{"compound": "4H-SiC", "space_group": "P63mc", "system": "Ir on Si's site, 4H polytype, charge 0, spin 1/2, on the hexagonal site of Si, about Cs symmetry, nucleus: Ir with 4 C at 1.99 to 2.05 Å, part of the defect and with the most spin", "method": "r2SCAN on HSE06 geometries", "remark": "transition-metal guests' couplings missed their lab check; the orbital term is left out, and may be large; the isotropic part lacks core polarization; in a test radical the isotropic part was over 25% off the all-electron value", "anisotropic ¹⁹³Ir hyperfine constant b (A∥ = a + 2b) [MHz]": 26.3}